Calculated properties

Task: estimate the r2SCAN result for MnPtSb [F-43m].
Answer: average on-site IFC (Mn) 96 N/m, average on-site IFC (Pt) 149 N/m and average on-site IFC (Sb) 156 N/m